tantalum nitride (TaN) (No. 187), Be impurity, rich limits set by the pure elements or spontaneous vacancies, ignoring other compounds; r²SCAN (remark: this method missed its lab check; may not be converged with the cell's size; this route is in doubt); Q (V_N mechanism, equilibrium, Ta-rich, from the most stable site) 6.25 eV; activation energy for N-vacancy-mediated diffusion at equilibrium under N-rich conditions, referenced to the most stable site 13.78 eV
VN (P-6m2), dissolved Os, rich limits set by the pure elements or spontaneous vacancies, ignoring other compounds; PBEsol on r2SCAN geometries (remark: the same calculation in r2SCAN missed its lab check; this route is in doubt); equilibrium activation energy Q for diffusion via N vacancies in the V-rich limit, measured from its lowest-energy site 7.92 eV; activation energy for N-vacancy-mediated diffusion at equilibrium under N-rich conditions, referenced to the most stable site 16.19 eV